First-principles data

Q: What does r2SCAN+rVV10 give for a shorted capacitor of tetragonal (P4mm) PbTiO3 (001) between O-ended IrO2(110) electrodes (11 cation planes thick, ending in TiO2, rutile IrO2 strained to fit the film, abrupt single-domain model) (remark: the same calculation in HSE06 missed its lab check; an electrode reconstructed; a band edge is near the Fermi level in r2SCAN+rVV10, so carriers may spill into the film)?
A: The electron barrier height for polarization directed away from the interface is 1.79 eV, the electron Schottky barrier height with polarization pointing toward the interface is 1.33 eV, the Schottky barrier for holes ΦBp (P away from the contact) is 0.21 eV and the Schottky barrier for holes ΦBp (P toward the contact) is 0.67 eV.

Q: What does transition-state theory with Eckart tunneling on PBE0-D3(BJ)//ωB97X-D3(BJ) give for the exchange reaction PtF₆(g) + BCl₃(g) → PtClF₅(g) + BCl₂F(g) (remark: not checked against measurements; in ωB97M-V at 300 °C it's limited by collisions, so only an upper bound; overstated, as the saddle lies below the reactants; strong spin-orbit coupling is left out)?
A: The log10 rate constant (cm3 molecule-1 s-1, 100 °C, high-P limit) is -9.6, the log10 rate constant (cm3 molecule-1 s-1, 200 °C, high-P limit) is -9.7, the log10 rate constant (cm3 molecule-1 s-1, 300 °C, high-P limit) is -10.0 and the log10 rate constant (cm3 molecule-1 s-1, 400 °C, high-P limit) is -10.3.

Q: What does r2SCAN+rVV10 give for a 6-atom Mn cluster on Ta(110) (lowest flat-lying form) (remark: its magnetic state differs between methods)?
A: The closest Mn···Mn contact within the cluster is 2.84 angstrom, the min. distance to a surface tantalum atom is 2.60 angstrom, the cluster charge by Bader (QTAIM) partitioning is -0.38 e, the Hirshfeld-partitioned net spin moment on the supported cluster is 24.9 μ_B and the E_adh, frozen free-cluster reference (positive = bound) is 16.14 eV.

Q: What does r2SCAN+rVV10 give for the band of the bend of OH bonded to two Zn (mixed with the bend of OH bonded to Ga; bend of OH bonded to Al and Zn; the higher in wavenumber of 2 such; one mode per cell) at the reacting site after the step O-AlCl2* + H2O → O-AlCl(OH)* + HCl (earlier: AlCl3 monomer binds at O-H and loses Cl as HCl) on amorphous InGaZnO4 with 6.9 OH per nm² (1.2 nm² cell) (remark: not checked against measurements; one small patch, and a learned potential made the glass; noisy force constants; the product may have lower forms)?
A: The IR intensity per cell from the dynamic dipole normal to the surface is 25 km/mol.

Q: What does r²SCAN give for the point defect Pdᵢ in rhombohedral lanthanum aluminate (space group R3̄c)?
A: The nearest-neighbour Pd–O distance, charge state +2 is 1.98 angstrom, the nearest-neighbour Pd–O distance, charge state +1 is 2.09 angstrom and the nearest-neighbour Pd–O distance, charge state 0 is 2.11 angstrom.

Task: estimate the ωB97X-D3(BJ) result for the reactant complex (RC) of the protolysis W(NH₂)₂F₄(g) + NH₃(g) → W(NH₂)₃F₃(g) + HF(g) (singlet state).
Answer: ΔS with respect to the free reactants at 298 K and 1 bar -154.9 J/(mol K) and Hirshfeld charge of the first reactant fragment -0.26 e

Task: estimate the HSE06 on r2SCAN geometries result for an O atom (bonded to 1 In and 2 Ga; 2.94 Å from the defect) at an O vacancy holding one H (charge -1; as H on metal; the missing O was bonded to 3 In; nearest metals In at 1.8 Å, In at 2.3 Å, In at 2.5 Å, Zn at 2.9 Å and Ga at 3.0 Å) in non-crystalline In–Ga–Zn oxide with [In]:[Ga]:[Zn] = 2:3:1 (remark: such values missed their lab check; a learned potential made the glass; metals trap two of the electrons, and in HSE06 such forms are almost never as stable as charge +1).
Answer: ¹⁷O quadrupolar coupling constant C_Q 6.19 MHz

Task: estimate the PBEsol ΔSCF on r2SCAN+rVV10 geometries result for an F atom (in a molecule with no bond to the surface; bonded to C; F-C 1.35 Å; one of 2 alike) of intact adsorbed hexafluorobutadiene on a-Al₂O₃ with OH coverage of 7.2 nm⁻² (adsorption density 0.90 nm⁻²) (remark: not checked against measurements; one small patch, and a learned potential made the glass; the surface is metastable, as it has a lower form).
Answer: shift in F 1s binding energy relative to F–C in gaseous C₄F₆ at 1.35 Å bond length -1.30 eV

Q: What does r2SCAN+rVV10 give for one Mn atom adsorbed on the W(110) slab with an applied equibiaxial tensile strain of 3% (remark: this method missed its lab check on metal adatoms; functionals disagree on its spin)?
A: The adatom adsorption energy E_ads (gas-phase atom as zero, negative if bound) is -3.610 eV.

Q: What does LAK on r2SCAN geometries give for an O atom (bonded to 3 Ga; 3.41 Å from the defect) at interstitial H (charge -1; as a hydroxyl; nearest metals Ga at 2.5 Å, Ga at 2.5 Å, Ga at 2.7 Å, Ga at 2.9 Å and Ga at 3.1 Å) in amorphous-phase Ga₂O₃ (remark: such values missed their lab check; a learned potential made the glass; metals trap two of the electrons)?
A: The ¹⁷O quadrupolar coupling constant C_Q is 4.91 MHz.

Q: What does RPBE give for diffusion of the Si vacancy along the coincidence interface of Si-terminated CoSi2(111) with bcc Ta(110) (matched at 5:8 surface cells, rotated by 24.7°, Ta strained by 0.5% and -1.5%) (remark: the same calculation in r2SCAN missed its lab check; an idealized interface)?
A: The migration barrier in the easiest direction minus the bulk's, plus the segregation energy is -0.97 eV.

Task: estimate the PBEsol on rescaled r2SCAN geometries result for an isolated [111] nanowire with a diameter of 0.45 nm, made of triniobium aluminide (space group Pm3̄n) (longitudinal transport at 300 K, one 8-atom Al₂Nb₆ unit per period) (remark: not checked against measurements; partly reconstructed from the ideal cut; functionals differ widely on its moments).
Answer: ballistic electrical conductance for a chemical potential shift of -0.2 eV 1.05 G₀, ballistic electrical conductance for a chemical potential shift of -0.1 eV 1.09 G₀, ballistic electrical conductance for a chemical potential shift of +0.1 eV 0.946 G₀ and ballistic electrical conductance for a chemical potential shift of +0.2 eV 0.426 G₀

Task: estimate the HSE06 result for W on Hf's site next to Y on Hf's site in HfZrO4 (space group Pc) (polar orthorhombic phase, Hf and Zr in alternate (001) planes, charge -1, spin 1, about C1 symmetry, nucleus: Y with 7 O at 2.16 to 2.35 Å, part of the defect, 3.51 Å from the atom with the most spin).
Answer: atomic spin population (Voronoi partitioning) 0.002 electrons, s-projected spin magnetization within the atom's PAW sphere 0.001 electrons, Np↑ − Np↓ in the atom's PAW sphere 0.001 electrons and d-orbital spin population in the atom's PAW sphere 0.001 electrons

Task: estimate the DD-r2SCAN result for the point defect S_C in carbon (space group Fd3̄m) (spin-polarized, total moment 0 μB at charge state +2 and 1 μB at charge state +1) (remark: such values missed their lab check).
Answer: Eem^vert (e⁻ capture, initial q = +2) 2.61 eV, vertical photoionization energy for electron emission from charge state +1 3.58 eV, vertical photoluminescence energy for hole capture at charge +1 2.00 eV and optical ionization energy (vertical) for hole detrapping from charge +2 2.98 eV

Q: What does LDA on r2SCAN+rVV10 geometries give for a shorted capacitor of polar (Pca21) Hf0.5Zr0.5O2 (001) on Ti-ended TiN(111) and under Nb-ended NbN(111) (8 cation planes thick, ordered alloy, rock-salt TiN and rock-salt NbN strained to fit the film, abrupt single-domain model, polarization counted from cubic fluorite) (remark: not checked against measurements; an electrode reconstructed; a band edge may be pinned at the Fermi level; electrons in the film probably pin an interface's barrier; such voltages were far off in lab checks, mostly with the wrong sign)?
A: The built-in voltage Vbi (top minus bottom electron barrier, D = 0) is 0.06 V.

Task: estimate the HISS result for a vacancy of Ge in rutile GeO2 (space group P42/mnm) (net spin 1 μB at charge -3 and 0 μB at charge -4) (remark: such barriers missed their lab check, and real ones can be far lower).
Answer: classical barrier to electron trapping by the defect in charge state -3, from configuration-coordinate curves 0.06 eV, activation barrier for capture of an electron at charge -3, Marcus model 0.08 eV and Marcus-theory energy barrier to hole capture, initial charge -4 0.17 eV

Task: estimate the r2SCAN+rVV10 result for the ligand transfer F* + HCl → Cl* + HF, which hands Cl to a top Pb atom (originally bonded to 7 F) on beta-PbF₂ (111) (1.35 nm² supercell) (remark: may include a rearrangement of the surface; other bonds change too).
Answer: zero-point energy correction to the reaction energy, from separated reactants to separated products 0.06 eV

Task: estimate the PBEsol on rescaled r2SCAN geometries result for an isolated 1.1 nm thick (001) slab of zirconium disilicide (space group Cmcm) (6-atomic-layer film with current flowing along [11̄0] at 300 K) (remark: not checked against measurements).
Answer: width-normalised Sharvin conductance GSh/W 3.87 G₀/nm, area-normalized ballistic conductance 0.275 ×10¹⁵ S/m², per-area ballistic conductance ratio (G/A)/(G/A)_bulk 1.14 and σ/σ_bulk in the constant relaxation time approximation with τ = τ_bulk 1.12

Q: What does HSE06 give for P migration by the interstitial mechanism in BN (space group F-43m) (path: the lowest for long-range travel, charge +1) (remark: not checked against measurements)?
A: The migration barrier is 4.04 eV.

Task: estimate the rev-vdW-DF2//r2SCAN+rVV10 result for the reaction 1/2 Cl2(g) → Cl(surface) on Cl-adsorbed Ru(101̄0) (θ = 17.4 Cl/nm², initially adsorbate-free surface) (0.92 nm² supercell) (remark: r2SCAN+rVV10 missed its lab check; a rebuilt layer, which a real surface needn't reach; its electronic state is in doubt; r2SCAN+rVV10's magnetism here may be an artefact).
Answer: average ΔE of reaction over the coverage range from zero to the present coverage -1.37 eV and mean reaction energy between 13.1 nm⁻² and this coverage -0.38 eV

Q: What does r2SCAN+rVV10 give for wurtzite AlN alloyed with Mg and Hf at 16.7% and 16.7% of the cation sites, respectively ((0001) epitaxial film, +1% biaxial strain, alloy modeled by one Al₃₂Mg₈Hf₈N₄₈ SQS, polarization reversal of 48 formula units along the lowest path found without constraints) (remark: not checked against measurements)?
A: The polarization switching barrier is 58.7 meV per formula unit.

Q: What does PBEsol give for the band of the antisymmetric Si-N stretch of NH bonded to two Si (one mode per cell) at the reacting site after the step N-H* + SiMe3(NMe2) → N-SiMe3* + HNMe2 on β-Si3N4(10-10) with 4.5 NH2 and 4.5 NH per nm² (1.3 nm² cell) (remark: not checked against measurements; the product may have lower forms)?
A: The IR intensity per cell from the dynamic dipole normal to the surface is 140 km/mol.

Task: estimate the LDA on r2SCAN+rVV10 geometries result for a freestanding (010)-oriented ZrO₂ thin film 6 cation layers thick, cut from the ferroelectric orthorhombic Pca2_1 phase (polar axis ∥ c, double-sided NH₃ adsorption at 2 per 27 Å² per face) (remark: not checked against measurements).
Answer: E_surf (mean of both faces, relative to the crystal and free NH3 at 0 K) 0.03 J/m2 and formation energy relative to monoclinic P21/c bulk and gas-phase NH₃ at 0 K 47.6 meV per cation

Q: What does r2SCAN+rVV10 on rev-vdW-DF2 geometries give for an ordered monolayer of the phosphonic acid C11H25O3P (R-PO(OH)2 → RPO3H* + H*, R = undecyl, H* on a surface anion) on clean AlN(101̄0) (remark: not checked against measurements; a small difference, which magnifies errors; at one density or more, protons moved, so the layer isn't quite the equation's product)?
A: The incremental reaction energy per added molecule (2.59 → 3.24 nm⁻², negative if exothermic) is -8.5 eV.

Task: estimate the PBEsol on r2SCAN+rVV10 geometries result for a free-standing (111) film of 5 cation layers cut from cubic (Fm-3m) HfO2 (with 2 × (O replaced by NH) on each face per 44 Å² cell) (remark: not checked against measurements; the film left that phase as it relaxed, and what it became depends on the search; the bare film was held to its symmetry).
Answer: ΔE per O → NH substitution vs. the bare slab (NH₃ in, H₂O out, negative if favorable) 0.763 eV

Q: What does r²SCAN give for the (In_Zn–V_O) defect complex in wurtzite zinc oxide (space group P6₃mc) (net spin moment: 0 μB for charge +3, 1 μB for charge +2, metastable defect configuration for charge +2) (remark: one charge is never the lowest (negative U); the pair isn't bound at some charges; one charge would lose its carrier to a band; such values missed their lab check)?
A: The reorganisation energy λ for q = +3, starting at the q = +2 equilibrium geometry is 1.01 eV.

Q: What does transition-state theory with Eckart tunneling on ωB97M-V//ωB97X-D3(BJ) give for the protonolysis reaction TiBr₄(g) + PH₃(g) → Ti(PH₂)Br₃(g) + HBr(g) (remark: this method missed its lab check on rates)?
A: The log10 of the per-collision reaction probability at 100 °C in the high-pressure limit is -24.9, the log10 of the per-collision reaction probability at 200 °C in the high-pressure limit is -20.4, the log10 of the per-collision reaction probability at 300 °C in the high-pressure limit is -17.4 and the log10 of the per-collision reaction probability at 400 °C in the high-pressure limit is -15.2.

Q: What does PBEsol give for the band of the antisymmetric Si-C stretch of C bonded to four Si (mixed with the rock of SiH3 bonded to C; the higher in wavenumber of 2 such; 2 modes per cell) at the reacting site after the step Si2H6(g) → SiH3* + SiH3* (at the two atoms of one dimer (bare Si and bare C)) on Si(001)-(2×1) surface terminated with hydrogen except at the reaction site (2.4 nm² surface cell) (remark: the product may have lower forms)?
A: The d_avg of the bonds involved in the stretching mode is 1.968 angstrom.

Task: estimate the PBEsol result for layered hexagonal ZnO doped with 25 cat% Be, held flat (epitaxially strained to the (0001) plane of the wurtzite phase at +2% biaxial strain, single Zn₃₆Be₁₂O₄₈ SQS) (remark: not checked against measurements).
Answer: a lattice parameter 3.154 angstrom and lattice constant c 4.831 angstrom

Task: estimate the r2SCAN molecular dynamics result for one impact of a neutral 50 eV Ar atom on clean Si₀.₅Ge₀.₅(100) p(2x2) slab with tilted dimers (incident along the normal, aimed at a point 0.1 Å from the highest atom, which is Ge, on a line that passes 0.09 Å from Ge at the top and 1.84 Å from Ge 1.7 Å below the top, slab at 0 K, depths below the host's highest atom, negative above it) (remark: one trajectory, not a mean).
Answer: E_kin of the projectile at 0.8 fs 49.99 eV, E_kin of the projectile at 5 fs 49.87 eV, E_kin of the projectile at 9.2 fs 49.09 eV, E_kin of the projectile at 13.5 fs 45.45 eV, E_kin of the projectile at 18.2 fs 21.21 eV and E_kin of the projectile at 19.3 fs 10.46 eV

Task: estimate the harmonic transition-state theory on RPBE//rev-vdW-DF2 result for the reaction N(CH3)2* → CH3NCH2* + H* on Al/Ru-terminated RuAl(110).
Answer: base-10 logarithm of the forward reaction rate constant in s⁻¹ at 200 °C 10.3, base-10 logarithm of the forward reaction rate constant in s⁻¹ at 300 °C 10.7, base-10 logarithm of the forward reaction rate constant in s⁻¹ at 400 °C 11.0 and log10 of the reverse rate coefficient in s⁻¹ per surface site at 300 °C, for unit coverages of the reacting species 4.5

Q: What does r²SCAN give for cubic BN (F-43m) with Ge at 6.25% of the B positions and a dopant density of 5.3 × 10²¹ /cm³ (neutral dopants on a regular lattice, r2SCAN cell of the dopant-free crystal) (remark: not checked against measurements)?
A: The mean lattice strain Δa/a on cell relaxation is 1.834 %, the linear lattice dilation per unit dopant density is 3.45 Å3 and the calculated lattice-strain component of ΔEg upon doping is -0.072 eV.